Calculations on SbSe<sub>2</sub> (C2/m) with DD-RSH-CAM with spin-orbit coupling yield a calculated energy band gap of 1.25 eV. Calculations on Ge3P4 (P-43m) (temperature: 300, mass of: P, mass: 72.6) with Boltzmann equation in r2SCAN, with P's mass set to 72.6 yield an off-diagonal share of the phonon thermal conductivity at 300 K from r2SCAN Boltzmann transport with one atomic species assigned a different mass of 0.64 %, a relative weight of four-phonon processes in the scattering of heat-conducting phonons at 300 K after changing the mass of one atomic species (r2SCAN Boltzmann transport) of 5.2 %, a Λ<sub>50</sub> at 300 K (phonon BTE, r2SCAN, mass of one element changed) of 88.8 nm, a κ<sub>ph</sub>,a (300 K, r2SCAN BTE, modified mass for one atomic species) of 16.93 W/mK, a κ<sub>L</sub> along b at 300 K (r2SCAN, phonon BTE, modified mass for one element) of 16.93 W/mK and a phonon thermal conductivity in the c direction at 300 K from the BTE with r2SCAN force constants and one element assigned a different mass of 16.93 W/mK. Calculations on Ba3Lu2O6 (I4/mmm) with r²SCAN yield an incompressibility of 97 GPa. With r²SCAN, we obtain for KSmS<sub>2</sub> (R-3m) a lattice thermal conductivity along the a axis at 300 K from the Boltzmann transport equation with r2SCAN of 4.96 W/mK, a κ<sub>L</sub> along b at 300 K (r2SCAN, phonon BTE) of 4.96 W/mK, a r2SCAN BTE lattice thermal conductivity along c at 300 K of 2.28 W/mK, a Λ<sub>50</sub> at 300 K (phonon BTE, r2SCAN) of 21.3 nm, an isotopically pure average lattice thermal conductivity at 300 K (r2SCAN, BTE) of 4.17 W/mK and a Γ<sub>4ph</sub>/Γ<sub>total</sub> of heat-carrying phonons at 300 K (r2SCAN, BTE) of 7.8 %.